compound & symmetry & functional & result \\
\hline
RbCa(CO3)F & P-62m & DFT (r2SCAN) & centre of the most intense infrared absorption band 1441 cm⁻¹; integrated intensity of the strongest infrared absorption band 2428 km/mol; total infrared intensity 3775 km/mol; maximum polar-mode LO frequency ωLO 1535 cm⁻¹ \\
Ca2Bi & I4/mmm & r2SCAN+rVV10 & average linear thermal expansion coefficient at 100 K 14.0 ppm/°C; average linear thermal expansion coefficient at 200 K 16.7 ppm/°C; average linear thermal expansion coefficient at 300 K 17.3 ppm/°C; average linear thermal expansion coefficient at 400 K 17.5 ppm/°C; average linear thermal expansion coefficient at 500 K 17.5 ppm/°C; average linear thermal expansion coefficient at 700 K 17.6 ppm/°C \\